Computed values

With rev-vdW-DF2//r2SCAN+rVV10, we obtain for the reaction O-GaMe2* + OH → O-GaMe(CH2)* + H2O (hydrogen abstraction by a radical; following O-H* + GaMe3 → O-GaMe2* + CH4; the grafted Ga is bonded to one O and one OH of the surface) on α-cristobalite SiO2(101) surface with 4.9 single silanol groups/nm² (1.63 nm² supercell) (remark: not checked against measurements; a lower path may exist; depends by tenths of an eV on whether the radical is hydrogen-bonded; depends on whether the radical takes a hydrogen bond; the saddle may be that of another motion) an activation barrier (from the adsorbed state) of 0.35 eV, a transition-state energy (relative to the separated reactants) of -0.27 eV and a reverse barrier (from the adsorbed products) of 0.76 eV.